Calculations on Ca2Mg3Cu (R-3m, No. 166) with DFT (PBEsol) yield an electrical resistivity at 300 K of 15 μΩ·cm.
With DFT (PBEsol), we obtain for ordered Ta0.2Nb0.8N (Amm2, No. 38) (in the TaW4N5 lattice) (remark: doubtful) an electrical resistivity at 300 K of 30 μΩ·cm.
With DFT (PBEsol), we obtain for Pd3Zn (P-6m2, No. 187) an electrical resistivity at 300 K of 6 μΩ·cm.
Calculations on TiVAl2 (P4/mmm, No. 123) with DFT (PBEsol) yield an electrical resistivity at 300 K of 20 μΩ·cm.
Calculations on fcc Pd ((110) in-plane biaxial strain of +0.8%) with DFT (r2SCAN) yield an electrical resistivity at 300 K of 10 μΩ·cm. Experimentally, unstrained Pd (Fm-3m) has a resistivity of 10.8 μΩ cm (bulk value).
With DFT (r2SCAN), we obtain for RuCoNi2Si8 (P4/mmm) an electrical resistivity at 300 K of 19 μΩ·cm.
Calculations on ScCuSn (P6_3mc, No. 186) with DFT (PBEsol) (remark: doubtful) yield an electrical resistivity at 300 K of 19 μΩ·cm.
Calculations on Cu5Ag (P-6m2, No. 187) with DFT (PBEsol) yield an electrical resistivity at 300 K of 3 μΩ·cm.
With DFT (PBEsol), we obtain for SrCuIn3 (I4mm, No. 107) (in the LaCuIn3 lattice) an electrical resistivity at 300 K of 11 μΩ·cm.
With DFT (PBEsol), we obtain for PtRh3 (P4/mmm) (on the lattice of PtAu3) an electrical resistivity at 300 K of 18 μΩ·cm.
With DFT (PBEsol), we obtain for Ta5Mo (P-3m1, No. 164) an electrical resistivity at 300 K of 17 μΩ·cm.
Calculations on BaMgAg2 (R-3m, No. 166) with DFT (PBEsol) yield an electrical resistivity at 300 K of 16 μΩ·cm.